{"formula": "FrFeF6", "sg": "R-3m", "xc": "r²SCAN+U", "mean atomic volume [A^3/atom]": 18.1}
{"formula": "SrF2", "sg": "P-62m", "xc": "DFT-r2SCAN", "n(F 2p) per atom summed over filled states": 5.8, "barycentre of the filled part of the F 2p band referenced to the valence band edge Ev [eV]": -0.90}
{"formula": "TlMnSnBr6", "sg": "P312", "xc": "r²SCAN+U+rVV10", "magnitude of the Mn spin magnetic moment with spin-orbit coupling [Bohr magnetons]": 4.54, "magnitude of the Sn spin magnetic moment with spin-orbit coupling [Bohr magnetons]": 0.22}
{"formula": "triclinic C₂₃H₁₃Cl₂NO", "sg": "#2", "xc": "r²SCAN+rVV10", "effective mass of electrons [m_0]": 4.80}
{"formula": "orthorhombic Sn₃PdY", "sg": "#65", "xc": "DFT-r2SCAN", "n(Sn 5p) per atom summed over filled states": 2.7, "Sn 5p-band center vs. EF (occupied states) [eV]": -3.38}
{"formula": "monoclinic BeAg₄F₆", "sg": "#9", "xc": "r²SCAN + spin-orbit coupling", "r2SCAN+SOC band gap [eV]": 1.02}
{"formula": "triclinic CoNaHP₂O₇", "sg": "#1", "xc": "r²SCAN+U", "average volume of sodium atoms by Bader partitioning [Å3]": 8.8, "average volume of cobalt atoms by Bader partitioning [Å3]": 9.4, "average volume of hydrogen atoms by Bader partitioning [Å3]": 1.1, "average volume of phosphorus atoms by Bader partitioning [Å3]": 2.8, "average volume of oxygen atoms by Bader partitioning [Å3]": 14.9}
{"formula": "rock-salt TlBr", "sg": "Fm-3m", "xc": "r²SCAN+rVV10", "B0 [GPa]": 22, "measured": "TlBr (CsCl type, Pm-3m): bulk modulus = 22.4 GPa (300 K, adiabatic)"}
{"formula": "Pd(AsF6)Cl", "sg": "P1", "xc": "r²SCAN+rVV10", "Cl quadrupolar coupling magnitude [MHz]": 52.6, "maximum chlorine nuclear quadrupole resonance (NQR) frequency [MHz]": 28.7}
{"formula": "triclinic CoMoO₃(SeO₃)·H₂O", "sg": "#2", "xc": "r²SCAN+U", "Vzz(Mo) [×10²¹ V/m²]": 8.63, "η of the EFG at Mo": 0.63, "Mo quadrupolar coupling magnitude [MHz]": 4.59, "maximum molybdenum nuclear quadrupole resonance (NQR) frequency [MHz]": 1.29, "Vzz(Se) [×10²¹ V/m²]": -37.5, "η of the EFG at Se": 0.48}
{"formula": "Ta2Cr3Co", "sg": "R-3m", "xc": "DFT-r2SCAN", "shortest Cr–Cr distance [Å]": 2.40, "nearest-neighbour Cr–Co distance [Å]": 2.45, "nearest-neighbour Ta–Co distance [Å]": 2.82}
{"formula": "hexagonal CdKSeF", "sg": "#186", "xc": "DFT-r2SCAN", "electronic band gap at the r2SCAN level without SOC [eV]": 2.07}